[r2SCAN] tetragonal Pd2CuAg5(114) surface (space group No. 107): r2SCAN molecular adsorption energy of H2 = -0.30 eV